DFT results

formula  case  method  remark  E(TS) − E(adsorbed state) [eV]  reverse barrier [eV]  Ea,overall (largest rise from any state to a later one) [eV]
amorphous SiO2 with 4.1 F per nm²  etch step (*O)2SiF2 + Cl(g) → (*O)SiClF2 + *O• (Cl• breaking the Si-O back bond, from the Si side), at a site where one Si atom starts bonded to F at 1.56, F at 1.58, O at 1.60, O at 1.61 Å, 1.45 nm² cell  HSE06-D3(BJ)//r2SCAN+rVV10 with a ωB97M-V cluster correction  r2SCAN+rVV10 missed its lab check on barriers; a lower path may exist; one patch of a glass that a learned potential made; one site of one small amorphous model; semilocal DFT tends to lower or remove radicals' barriers; the surface is metastable, as it has a lower form  1.94  0.50  1.94